Task: estimate the DFT-PBEsol result for the (11-20) surface of TaNbP2 in P-6m2 (9.9 Å film).
Answer: surface energy 2.74 J/m2

Q: What does PET-OMat-S (machine-learned potential) give for the (10-10) surface of NiAs-type PtSn in P63/mmc (14.3 Å film)?
A: The surface energy is 0.77 J/m2.

Task: estimate the DFT-PBE result for the (010) surface of Ga5As4Sb in Cm (8.1 Å film) (remark: doubtful: it includes the strain energy of another functional's geometry).
Answer: surface energy 0.51 J/m2

Task: estimate the DFT-PBE result for the (11-20) Hg surface in P6/mmm, No. 191 (t_film = 5.6 Å).
Answer: surface energy 0.08 J/m2

Task: estimate the DFT (r2SCAN) result for the (001) rock-salt RbF surface (t_film = 8.6 Å).
Answer: surface energy 0.19 J/m2

Q: What does RPBE give for the (001) face of magnesium copper arsenide (MgCuAs) in P4/nmm, No. 129 (t_film = 19.0 Å) (remark: doubtful: it includes the strain energy of another functional's geometry)?
A: The surface energy is 0.46 J/m2.

Q: What does DFT (LDA) give for the (110) face of aluminum arsenide (AlAs) (t_film = 14.2 Å) (remark: doubtful: it includes the strain energy of another functional's geometry)?
A: The surface energy is 0.90 J/m2.

Q: What does PET-OMat-S (machine-learned potential) give for the (100) face of hafnium zirconium carbide (HfZrC) in Pmn2_1, No. 31 (t_film = 8.3 Å)?
A: The surface energy is 2.29 J/m2.